Computed values

VGeBi in #107 by GGA-PBEsol → electronic density of states near the Fermi level (within about 0.2 eV) 0.832 states/eV per atom, mean carrier speed at the Fermi energy 3.829 10⁵ m/s, Voigt–Reuss–Hill shear modulus 47.44 GPa, Hill Young's modulus E$_H$ 120.7 GPa, elastic modulus C$_{11}$ 176.9 GPa, elastic modulus C$_{12}$ 93.88 GPa
HfPt2Ga in P63/mmc, +1.5% biaxial strain in the (11-20) plane by HSE → electronic density of states near the Fermi level (within about 0.2 eV) 0.301 states/eV per atom, strain energy 7.608 meV/atom, average in-plane stress (tensile positive) 4.561 GPa
CrB-type vanadium monoboride in #63 by LDA → electronic density of states near the Fermi level (within about 0.2 eV) 0.292 states/eV per atom, mean carrier speed at the Fermi energy 4.159 10⁵ m/s
CrB-type calcium monosilicide, uniaxial strain ε = -2% along [100] by HSE → electronic density of states near the Fermi level (within about 0.2 eV) 0.333 states/eV per atom, mean carrier speed at the Fermi energy 4.556 10⁵ m/s, strain energy 2.778 meV/atom, stress along the uniaxial loading direction (positive for tension) -1.867 GPa
W$_2$CSe$_2$ in #166 by r2SCAN+D3(BJ) → electronic density of states near the Fermi level (within about 0.2 eV) 0.333 states/eV per atom
VCo$_3$Al$_2$ in #123, uniaxial strain ε = +1.2% along [001] by LDA → electronic density of states near the Fermi level (within about 0.2 eV) 1.205 states/eV per atom, spin polarization near the Fermi level 3.60 %, maximum local spin moment 0.234 Bohr magnetons
B2 CoGa by WC → electronic density of states near the Fermi level (within about 0.2 eV) 0.736 states/eV per atom, mean carrier speed at the Fermi energy 2.615 10⁵ m/s
Pd2Ge in I4/mmm by HSE → electronic density of states near the Fermi level (within about 0.2 eV) 0.241 states/eV per atom, mean carrier speed at the Fermi energy 11.14 10⁵ m/s